Computed values

When the reaction Mo(CO)3(cht·H)* + H2 → MoH(CO)3(cht·H)* + H* (with that H on an atom that held the fragment) on amorphous WO3 with 4.1 OH per nm² (a model of tungsten's native oxide), carrying the product of O-H* + Mo(cht)(CO)3 → O-Mo(CO)3(cht·H)* (1.46 nm² cell) is calculated with rev-vdW-DF2//r2SCAN+rVV10 (remark: not checked against measurements; a product has no bond to the surface, and might desorb; one patch of a glass that a learned potential made; other bonds change too; the precursor's own reaction is doubtful), the reaction energy to the adsorbed products, relative to the separated reactants is 0.06 eV.
We ran HSE06-D3(BJ)//r2SCAN+rVV10 on the reaction O-[C5H13O2Si]* + MoCl5 → O-MoCl4* + [C5H13O2Si]Cl at a full inhibitor layer of trimethoxy(propyl)silane (bound by Si(nPr)(OMe)3 + H* → SiC5H13O2* + CH4O; 1.6 per nm²), less one molecule per cell, on a-Ta2O5 with an OH site density of 4.7 sites/nm² (1.27 nm² cell) (remark: not checked against measurements; a higher saddle may lie on the way; from a constrained structure, not a true saddle; one patch of a glass that a learned potential made; the slab has a lower form) and found that its transition-state energy referenced to the reactants at infinite separation is 1.58 eV and its surface reaction barrier starting from the adsorbed state is 3.12 eV.
We ran transition-state theory on optB88-vdW//r2SCAN+rVV10 on MoO2Cl2 adsorbed on a full inhibitor layer of butanethiol (bound by BuSH → C4H9S* + ½ H2; 7.0 per nm²) on bare Rh(111) (0.99 nm² cell, gas at 10 Pa) (remark: not checked against measurements; its electronic state is in doubt; r2SCAN+rVV10's magnetism here may be an artefact; with estimated vibrations) and found that its log10 of the fractional coverage of physisorbed or chemisorbed intact molecules in equilibrium with the gas at 400 °C, not counting reactions is -9.0.
When an inhibitor layer of 1,2-ethanedithiol (bound by ethanedithiol → C2H5S2* + ½ H2) on clean (110) surface of tungsten (1.48 nm² cell) is calculated with rev-vdW-DF2//r2SCAN+rVV10 (remark: r2SCAN+rVV10 missed its lab check on layers' densities and losses; a denser layer of further products may form), the areal density at saturation (limit: no sites left, or further molecules bound more than 2.0 eV less strongly than the first) is 3.4 molecules per nm².
We ran r2SCAN+rVV10 on H2 adsorbed on a full inhibitor layer of diethyl sulfide (bound by Et2S → C2H5S* + C2H5*; 2.5 per nm²) on clean (0001) surface of ruthenium (1.57 nm² cell) (remark: a bond of the adsorbed molecule is much longer than in the gas; the reference surface relaxed to a lower form) and found that its shortest distance from the molecule's H to the surface's Ru is 1.70 angstrom, its largest adsorption-induced H–H bond stretch in the molecule is 28 % and its Q_Bader(adsorbate) is -0.10 e.
We ran transition-state theory on r2SCAN+rVV10 on H2 adsorbed on non-crystalline Al2O3 with 7.2 OH nm⁻², on which O-H* + MoO2Br2 → O-MoO2Br* + HBr has taken place (1.11 nm² cell) (remark: not checked against measurements; one patch of a glass that a learned potential made; the slab has a lower form) and found that its Arrhenius activation energy of molecular desorption at 250 °C is 0.02 eV, its log₁₀ of the Arrhenius prefactor for desorption of the intact molecule, in s⁻¹, at 250 °C is 13.2, its log10[k_des,mol (s⁻¹)] at 150 °C is 12.9, its log10[k_des,mol (s⁻¹)] at 250 °C is 12.9, its log10[k_des,mol (s⁻¹)] at 350 °C is 13.0 and its log10[k_des,mol (s⁻¹)] at 450 °C is 13.0.
When the reaction Hf(NEtMe)4 → HfC12H32N4(H)* (in which the surface's O-H bond parts, with what it took from the surface in brackets; Hf(NEtMe)4 = tetrakis(ethylmethylamido)hafnium) at a full inhibitor layer of bis(dimethylamino)dimethylsilane (bound by SiMe2(NMe2)2 + H* → SiC4H12N* + C2H7N; 1.7 per nm²) on a-HfO2 with an OH site density of 6.7 sites/nm² (1.19 nm² cell, gas at 10 Pa) is calculated with transition-state theory on rev-vdW-DF2//r2SCAN+rVV10 (remark: not checked against measurements; a product has no bond to the surface, and might desorb; one patch of a glass that a learned potential made; the product can fall back, so it assumes a further step that takes 1 s; with estimated vibrations), the log10 of the net rate per site in s⁻¹ at 150 °C, ignoring competing reactions is -14.4, the log10 of the net rate per site in s⁻¹ at 250 °C, ignoring competing reactions is -15.1 and the log10 of the net rate per site in s⁻¹ at 350 °C, ignoring competing reactions is -15.6.
When the initial uptake of tris(acetylacetonato)ruthenium with no inhibitor on pristine Ru(0001) against hydroxylated m-ZrO2(-111) carrying 4.5 μ-OH per nm² (precursor at 10 Pa) is calculated with transition-state theory on r2SCAN+rVV10 (no better than guessing on published processes) (remark: this method missed its lab check on sticking probabilities; first steps on ideal surfaces, not a film's selectivity; the limits are for a further step that takes 1 s or no time; this approach missed its lab check on selectivity; uptake on Ru(0001) may be too high; uptake on ZrO2 may be too high), the lower bound on log10(r_uptake on Ru(0001) / r_uptake on ZrO2) at 150 °C is 0.6, the lower bound on log10(r_uptake on Ru(0001) / r_uptake on ZrO2) at 250 °C is 2.1, the lower bound on log10(r_uptake on Ru(0001) / r_uptake on ZrO2) at 350 °C is 3.2, the upper bound on log10 of the uptake-rate ratio, Ru(0001) to ZrO2, at 150 °C is 3.0, the upper bound on log10 of the uptake-rate ratio, Ru(0001) to ZrO2, at 250 °C is 4.1 and the upper bound on log10 of the uptake-rate ratio, Ru(0001) to ZrO2, at 350 °C is 4.7.
We ran r2SCAN+rVV10 on the reaction Ru(tmm)(CO)3 → Ru(tmm)(CO)2* + CO (Ru(tmm)(CO)3 = tricarbonyl(trimethylenemethane)ruthenium) at a full inhibitor layer of 3-hexyne (bound by hexyne + H* → C6H11*; 3.1 per nm²), less one molecule per cell, on TiN(111) ending in a complete oxygen layer at the would-be nitrogen sites, with every third O atom bonded to H (1.62 nm² cell) (remark: not checked against measurements; a spectator ligand has slipped on or left its metal) and found that its ΔE_r for non-interacting reactants going to non-interacting products is 2.63 eV.
We ran optB88-vdW//r2SCAN+rVV10 on the reaction [C4H9S]* + MoCl5 → Cl* + [C4H9S]MoCl4 at a full inhibitor layer of butanethiol (bound by BuSH → C4H9S* + ½ H2; 5.6 per nm²), less one molecule per cell, on bare Cu(110) (1.08 nm² cell) (remark: not checked against measurements) and found that its ΔE_r for non-interacting reactants going to non-interacting products is 0.09 eV.
We ran transition-state theory on rev-vdW-DF2//r2SCAN+rVV10 on the reaction C4H9S* → C4H9* + S* at a full inhibitor layer of butanethiol (bound by BuSH → C4H9S* + ½ H2; 5.4 per nm²) on bare Pt(111) (1.67 nm² cell) (remark: r2SCAN+rVV10 missed its lab check on layers' densities and losses; the products may lie far above their lowest places; the reference surface relaxed to a lower form; with estimated vibrations) and found that its base-10 logarithm of the reverse rate coefficient in s⁻¹ at 250 °C is 7.2.
We ran optB88-vdW//r2SCAN+rVV10 on the reaction Ru(EtCp)* + H2 → RuH* + EtCpH on methylated amorphous SiO2 (a model of SiOCH), with 2.8 Si-CH3 and 1.4 OH per nm², carrying the product of O-H* + Ru(EtCp)(NC4H4) → O-Ru(EtCp)* + pyrrole (1.45 nm² cell) (remark: not checked against measurements; from a constrained structure, not a true saddle; one patch of a glass that a learned potential made; the adsorbed and transition states count from slightly different forms of the surface; the reference surface relaxed to a lower form; the slab may have a lower form) and found that its surface reaction barrier starting from the adsorbed state is 1.16 eV.
We ran rev-vdW-DF2//r2SCAN+rVV10 on the reaction O-H* + MoO2Cl2 → O-MoO2Cl* + HCl at a full inhibitor layer of acetylacetone (enol) (bound by Hacac + OH* → C5H7O2* + H2O; 2.8 per nm²) on Co native oxide surface model: wurtzite CoO(0001), 5.7 OH/nm², all bridging (1.40 nm² cell) (remark: not checked against measurements; from a constrained structure, not a true saddle; the top may be a constrained point on the way into the layer; the true top may be higher; this method nearly closes the oxide's gap) and found that its transition-state energy referenced to the reactants at infinite separation is -0.61 eV, its surface reaction barrier starting from the adsorbed state is 1.69 eV and its shift of the transition-state energy by the inhibitor, inhibited less uninhibited surface, each at its best site is 0.65 eV.
We ran optB88-vdW//r2SCAN+rVV10 on tetrakis(dimethylamido)zirconium adsorbed on a full inhibitor layer of acetylacetone (enol) (bound by Hacac + OH* → C5H7O2* + H2O; 3.0 per nm²) on m-ZrO2(-111) hydroxylated with 4.5 bridging OH nm⁻² (1.33 nm² cell) (remark: not checked against measurements) and found that its non-dissociative adsorption energy (negative if bound) is -0.85 eV.
When the reaction Si-H* + Ru(dmbd)(CO)3 → Si-Ru(CO)3(dmbd·H)* (Ru(dmbd)(CO)3 = tricarbonyl(2,3-dimethylbutadiene)ruthenium) on H-terminated Si(110) (one H per top-layer Si atom) (1.25 nm² cell, gas at 10 Pa) is calculated with transition-state theory on r2SCAN+rVV10 (remark: this method missed its lab check on sticking probabilities; with estimated vibrations), the log10(ν / s⁻¹) of the reaction out of the adsorbed state at 250 °C is 13.4 and the log10(k/s⁻¹) from the adsorbed state at 250 °C is -0.6.
When the reaction O-H* + HfCl4 → O-HfCl3* + HCl at a full inhibitor layer of trimethoxy(propyl)silane (bound by Si(nPr)(OMe)3 + H* → SiC5H13O2* + CH4O; 2.0 per nm²) on a-TiO2 with an OH site density of 4.1 sites/nm² (1.46 nm² cell, gas at 10 Pa) is calculated with transition-state theory on rev-vdW-DF2//r2SCAN+rVV10 (remark: not checked against measurements; from a constrained structure, not a true saddle; one patch of a glass that a learned potential made; the rate leaves out the wait in a deeper state, so may be far too fast; the top may be a constrained point on the way into the layer; with estimated vibrations), the log10 of the net rate per site in s⁻¹ at 150 °C, ignoring competing reactions is 1.9, the log10 of the net rate per site in s⁻¹ at 250 °C, ignoring competing reactions is 2.2 and the log10 of the net rate per site in s⁻¹ at 350 °C, ignoring competing reactions is 1.8.
We ran rev-vdW-DF2//r2SCAN+rVV10 on MoF6 adsorbed on La2O3(0001) (hexagonal, hydroxylated, 10.0 OH/nm²) (1.20 nm² cell) (remark: not checked against measurements; includes a surface proton's move; the slab has a lower form; the surface has many forms, and lower ones may exist) and found that its non-dissociative adsorption energy (negative if bound) is -3.10 eV.
When tetrakis(dimethylamido)hafnium adsorbed on Si0.5Ge0.5(100) surface with each dimer's Si bearing OH and its Ge bearing H, on alternate sides of the dimer row (1.22 nm² cell) is calculated with transition-state theory on r2SCAN+rVV10 (remark: not checked against measurements; one random arrangement of the alloy), the log10[k_des,mol (s⁻¹)] at 150 °C is 11.7.
We ran transition-state theory on r2SCAN+rVV10 on the reaction N-[C6H12BO2]* + HfCl4 → N-HfCl3* + [C6H12BO2]Cl at a full inhibitor layer of pinacolborane (bound by HBpin + H* → BC6H12O2* + H2; 1.7 per nm²), less one molecule per cell, on amorphous Si3N4 surface with 4.3 NH2 nm⁻² and 4.3 NH nm⁻² (1.16 nm² cell, gas at 10 Pa) (remark: not checked against measurements; its edge-sharing tetrahedra may be unusually reactive; one patch of a glass that a learned potential made; the slab has a lower form; with estimated vibrations) and found that its log10(ν / s⁻¹) of the reaction out of the adsorbed state at 250 °C is 13.1 and its log10(k/s⁻¹) from the adsorbed state at 250 °C is -10.1.
We ran RPBE//r2SCAN+rVV10 on the reaction C4H9S* → C4H9* + S* at a full inhibitor layer of butanethiol (bound by BuSH → C4H9S* + H*; 5.1 per nm²) on bare C54-TiSi2(001) (1.57 nm² cell) (remark: r2SCAN+rVV10 missed its lab check on layers' densities and losses; the products may lie far above their lowest places; the slab has a lower form) and found that its heat of reaction at the DFT energy level (ΔE), to adsorbed products is 0.52 eV.
When bis(ethylcyclopentadienyl)ruthenium adsorbed on a full inhibitor layer of aniline (bound by aniline + OH* → C6H6N* + H2O; 4.9 per nm²), less one molecule per cell, on hydroxylated wurtzite ZnO(0001), with 5.6 bridging OH per nm² (1.44 nm² cell) is calculated with HSE06-D3(BJ)//r2SCAN+rVV10 (remark: not checked against measurements; the polar slab has an unscreened field), the non-dissociative adsorption energy (negative if bound) is -0.76 eV.
We ran transition-state theory on ωB97M-V//r2SCAN+rVV10 on HfCl4 adsorbed on H/Ge(100)-(2×1) at one H per dimer atom (1.28 nm² cell) (remark: not checked against measurements) and found that its Arrhenius activation energy of molecular desorption at 250 °C is 0.57 eV, its log10[k_des,mol (s⁻¹)] at 150 °C is 9.5, its log10[k_des,mol (s⁻¹)] at 250 °C is 10.8, its log10[k_des,mol (s⁻¹)] at 350 °C is 11.7 and its log10[k_des,mol (s⁻¹)] at 450 °C is 12.3.
We ran transition-state theory on optB88-vdW//r2SCAN+rVV10 on tetrakis(dimethylamido)hafnium adsorbed on a full inhibitor layer of butanethiol (bound by BuSH → C4H9S* + H*; 2.5 per nm²), less one molecule per cell, on clean (100) surface of TiC (1.21 nm² cell) (remark: not checked against measurements; crowded by its periodic images; with estimated vibrations) and found that its Arrhenius activation energy of molecular desorption at 250 °C is 2.05 eV, its log10[k_des,mol (s⁻¹)] at 150 °C is -2.0, its log10[k_des,mol (s⁻¹)] at 250 °C is 2.7 and its log10[k_des,mol (s⁻¹)] at 350 °C is 5.9.
When the reaction Mo(PhEt)2 → Mo(PhEt)* + PhEt* (Mo(PhEt)2 = bis(ethylbenzene)molybdenum) at a full inhibitor layer of acetylacetone (enol) (bound by Hacac → C5H7O2* + ½ H2; 3.3 per nm²), less one molecule per cell, on clean (110) surface of molybdenum (1.54 nm² cell, gas at 10 Pa) is calculated with transition-state theory on rev-vdW-DF2//r2SCAN+rVV10 (remark: not checked against measurements; from a constrained structure, not a true saddle; the top may be a constrained point on the way into the layer; with estimated vibrations), the log10(k/s⁻¹) from the adsorbed state at 250 °C is -14.5.
When H2 adsorbed on amorphous MoO3 with 4.1 OH per nm² (a model of molybdenum's native oxide), carrying the product of O-H* + Ru(C6H6)(chd) → O-Ru(C6H6)(chd·H)* (1.46 nm² cell) is calculated with transition-state theory on HSE06-D3(BJ)//r2SCAN+rVV10 (remark: not checked against measurements; one patch of a glass that a learned potential made; the precursor's own reaction is doubtful), the log10[k_des,mol (s⁻¹)] at 150 °C is 12.8, the log10[k_des,mol (s⁻¹)] at 250 °C is 12.9, the log10[k_des,mol (s⁻¹)] at 350 °C is 13.0 and the log10[k_des,mol (s⁻¹)] at 450 °C is 13.1.
When the reaction EtOH → OEt* + H* (by O-H scission, on the surface's metal atoms; EtOH = ethanol) on clean c-TaN(100), distorted (1.54 nm² cell) is calculated with RPBE//r2SCAN+rVV10 (remark: not checked against measurements; a structure isn't fully relaxed; its electronic state is in doubt; the ideal slab's distortion is peculiar to this cell), the reaction energy to the adsorbed products, relative to the separated reactants is -1.46 eV.